DFT results

amorphous InGaZnO4 of low density (4.75 g/cm³), Ga atom (bonded to 4 O at 1.78 to 1.96 Å), defect-free, quenched sample 6
functional: r2SCAN with semicore states
remark: such values missed their lab check; a learned potential made the glass
⁷¹Ga QCC (C_Q): -30.8 MHz